{"formula": "vapor-phase dissociation of [InCl3]2 to two InCl3 molecules", "xc": "PBE0-D3(BJ)//ωB97X-D3(BJ)", "remark": "not checked against measurements", "bond dissociation energy at 0 K [eV]": 1.28}